r2SCAN gives Cr2FeIrN (space group Pmm2) a bulk modulus of 190 GPa. r2SCAN+rVV10 predicts that Y6Sn2BiTe3 (space group C2/m) has an elastic constant (C44) of 62.2 GPa, an elastic constant (C55) of 31.5 GPa, an elastic constant (C66) of 28.0 GPa, an elastic constant (C15) of 15.7 GPa, an elastic constant (C25) of -7.6 GPa and an elastic constant (C35) of -6.2 GPa. r2SCAN+rVV10 gives C5H11NO2 (space group P21/c) a field gradient Vzz (N) of -7.79 ×10²¹ V/m², a field gradient's asymmetry (N) of 0.33, a quadrupole coupling size (N) of 3.85 MHz and a highest NQR line (N) of 3.21 MHz. r2SCAN+rVV10 predicts that C18H14FNO3S (space group P-1) has an electrons per atom (filled shells, N 2p) of 3.9, a band centre from the valence band top (filled shells, N 2p) of -5.45 eV, an electrons per atom (filled shells, S 3p) of 1.6, a band centre from the valence band top (filled shells, S 3p) of -7.82 eV, an electrons per atom (filled shells, F 2p) of 5.2 and a band centre from the valence band top (filled shells, F 2p) of -6.23 eV. r2SCAN gives MgGa (space group C2/m) a width of hyperbolic range of 0.00 eV and a mean interband ε2 from 800 to 2500 nm of 65. r2SCAN+U shifted to the HSE06 gap gives CuGaCrO4 (space group P4122) a refractive index at long wavelengths of 2.31, an electronic permittivity of 5.35, a refractive index at 589 nm of 2.71, a birefringence at long wavelengths of 0.039, a birefringence at 589 nm of 0.049 and an onset of direct absorption at 1 per μm of 2.36 eV. r2SCAN gives V2InC (space group R-3m) a formation energy of -0.40 eV/atom. r2SCAN gives Ca2SiB2O7 (space group P-421m) a gap slope with pressure of 56.8 meV/GPa, a computed gap slope with log volume of -8.74 eV, a computed least direct gap slope with log volume of -8.94 eV and a hydrostatic bulk modulus of 154 GPa. r2SCAN gives Ti6CuZn5 (space group Cmmm) a shear modulus of 54.4 GPa, a Young's modulus of 142 GPa, a Poisson ratio of 0.30, a density of 6.15 g/cm³, a hydrostatic bulk modulus of 119 GPa and a universal anisotropy index of 4.3. r2SCAN gives Y2CuAgGa2 (space group P3m1) an absorption of a small sphere in water (400 to 700 nm) of 24 μm²/μm³ and an absorption of a small sphere in water (700 to 1350 nm) of 5.9 μm²/μm³. r2SCAN predicts that CeCdAsO (space group P4/nmm) has a largest spin moment within a sphere of 0.93 μB. r2SCAN+rVV10 gives K5AuPoO2 (space group P4/mmm) an electron density of states mass of 1.5 m_e, an effective density of conduction states at 300 K of 4.4e+19 per cm³, a distance to the next conduction band of 2.22 eV, a hole mass of 3.1 m_e, a hole density of states mass of 4.4 m_e and an effective density of valence states at 300 K of 2.3e+20 per cm³. r2SCAN predicts that Nb2Co6B (space group Fm-3m) has an electrons per atom (filled shells, Nb 4d) of 4.2, a band centre from the Fermi level (filled shells, Nb 4d) of -3.34 eV, an electrons per atom (filled shells, Co 3d) of 7.9, a band centre from the Fermi level (filled shells, Co 3d) of -2.32 eV, an electrons per atom (filled shells, B 2p) of 2.8 and a band centre from the Fermi level (filled shells, B 2p) of -5.00 eV. r2SCAN with spin–orbit coupling predicts that TlAgSn2Cl6 (space group P1) has a valence spin splitting of 4 meV, a valence spin splitting coefficient α of 0.10 eV Å and a conduction spin splitting of 98 meV. r2SCAN+U predicts that Cs2NaCrF6 (space group R-3m) has a mean Bader charge (Cs) of 0.92 e, a mean Bader charge (Na) of 0.90 e, a mean Bader charge (Cr) of 2.04 e and a mean Bader charge (F) of -0.80 e. r2SCAN gives Hf2Mo3Si4 (space group P21/c) a states at Fermi level with spin-orbit coupling of 0.58 per eV per atom. HSE06 predicts that MgTiF5 (space group C2/c) has a computed least direct gap of 3.61 eV. r2SCAN gives Y2Cu5Zn5 (space group Pmmm) a colour CIELAB (L*) of 83, a colour CIELAB (a*) of 0.00, a colour CIELAB (b*) of 19 and a colour CIELAB (C*) of 19. r2SCAN gives Sc4CoIn3 (space group P4/mmm) an absorption of a small sphere in water (400 to 700 nm) of 14 μm²/μm³ and an absorption of a small sphere in water (700 to 1350 nm) of 6.5 μm²/μm³. r2SCAN gives Ba2AuZn7 (space group P-4m2) a states at Fermi level with spin-orbit coupling of 0.61 per eV per atom. r2SCAN+U predicts that K2NiRh3F12 (space group R-3m) has a quadrupole coupling size (Ni) of 2.75 MHz, a highest NQR line (Ni) of 1.37 MHz, a field gradient Vzz (Rh) of 4.53 ×10²¹ V/m² and a field gradient's asymmetry (Rh) of 0.08. r2SCAN+rVV10 predicts that SrBi3 (space group Immm) has a colour CIELAB (L*) of 85, a colour CIELAB (a*) of 0.00, a colour CIELAB (b*) of 5 and a colour CIELAB (C*) of 5. r2SCAN gives ThCr2Si2-type SrCo2P2 a states at the Fermi level per eV per atom of its element (Sr 4d) of 0.32, a states at the Fermi level per eV per atom of its element (Co 3d) of 0.60 and a states at the Fermi level per eV per atom of its element (P 3p) of 0.31. r2SCAN+rVV10 predicts that C12H9BrCl2N2O4 (space group P-1) has an electron effective mass of 16.00 m_e. r2SCAN+rVV10 gives ordered Rb0.25K0.5Na0.25Cl (space group Cmcm) an electron density of states mass of 0.46 m_e, an effective density of conduction states at 300 K of 7.7e+18 per cm³, a distance to the next conduction band of 0.61 eV, a hole mass of 14 m_e, a hole density of states mass of 14 m_e and an effective density of valence states at 300 K of 1.3e+21 per cm³. r2SCAN predicts that Rh2SnP (space group Pmmn) has a reflectance (450 nm) of 47 %, a reflectance (550 nm) of 54 %, a reflectance (633 nm) of 53 % and a reflectance (650 nm) of 53 %. r2SCAN+rVV10 predicts that C7H10NO5P (space group P-1) has a distance to the next valence band of 0.13 eV. r2SCAN predicts that Na2Rh3O6 (space group C2/m) has a formation energy of -1.24 eV/atom. r2SCAN+U shifted to the HSE06 gap gives LiTlCo2F8 (space group Cmmm) a refractive index at 589 nm (along a) of 1.67, a refractive index at 589 nm (along b) of 1.61 and a refractive index at 589 nm (along c) of 1.68. r2SCAN gives AgGeO(AsO4) (space group C2/c) a distance to the next valence band of 0.11 eV. r2SCAN+rVV10 gives C8H8N2O4 (space group P-1) a nearest neighbours (H–N) of 1.02 Å, a nearest neighbours (C–H) of 1.08 Å, a nearest neighbours (C–O) of 1.21 Å, a nearest neighbours (O–N) of 1.23 Å and a nearest neighbours (C–N) of 1.37 Å. HSE06 gives Tb3FeAlS7 (space group P63) (remark: 4f levels left out) a computed least direct gap of 2.79 eV.